Computed values

At the DFT (r2SCAN) level, cubic CoGaNbRh (space group F-43m, cubic) shows a saturation magnetization of 0.41 T and a spin polarization at the Fermi level of 100 %. According to DFT (r2SCAN), SrMoMnP2 (space group I-4m2) has a saturation magnetization of 0.38 T and a spin polarization at the Fermi level of -24 %.